Simulation summary

At the r2SCAN+rVV10 level, 2D SnTe (monolayer, SnS prototype) (at +4% strain along the zigzag axis with the other axis held, uniform polarization reversal at fixed lattice, at the transition state) (remark: not checked against measurements) shows a shortest Sn-Te distance (Sn with 5 neighbors) of 2.89 Å and a longest Sn-Te distance (Sn with 5 neighbors) of 3.53 Å.